Simulation summary

MACE-MPA-0+D3(BJ) (machine-learned potential) predicts that a neutral vacancy on the oxygen sublattice (VO) (site 2 of 2) in rhombohedral ordered NaTa0.5Nb0.5O3 [R3] (supercell size: 40 atoms, reference: pure elements) has a defect formation enthalpy ΔHf of 5.3 eV.